Simulation summary

With r2SCAN, we obtain for one impact of a neutral 25 eV Cl atom on Br/Si(100)-(2×1) (two Br per dimer, one on each atom) (normal incidence, aimed 0.1 Å from the highest Si atom, on a line passing 0.77 Å from an Br 2.1 Å above the top and 0.10 Å from an Si at the top, slab at 0 K, at the moment of greatest force on the projectile) (remark: not checked against measurements; one trajectory, not a mean) a potential energy (relative to the slab at rest and the projectile far away) of 12.75 eV.